[DFT (PBE)] InGa2Al3N6 (P3m1), point defect Cd_Ga (site 2 of 2), substituted fraction x = 1/6: lattice constant a = 3.238 Å, lattice constant c = 15.97 Å, mean distance from the doped site to its 4 nearest neighbours = 2.221 Å, change in volume per atom = 1.878 %
[r2SCAN+D3(BJ)] SnPtS2Se2 (P3m1), point defect Ga_Sn, substituted fraction x = 1/4: lattice constant a = 3.678 Å, lattice constant c = 10.93 Å, mean distance from the doped site to its 6 nearest neighbours = 2.542 Å, change in volume per atom = -5.042 %
[r2SCAN meta-GGA] GaAl2N3 (P2), point defect S_N (next to 2 Al and 2 Ga), substituted fraction x = 1/12: lattice constant a = 4.495 Å, lattice constant b = 4.489 Å, lattice constant c = 7.115 Å, mean distance from the doped site to its 4 nearest neighbours = 2.259 Å, change in volume per atom = 5.503 %
[DFT (PBEsol)] YScAuGa (P-43m): lattice constant a = 6.900 Å